Computed values

We ran r²SCAN on ZnIn2SiN4 (space group Pmn2_1, orthorhombic) and found that its computed bandgap energy is 1.52 eV.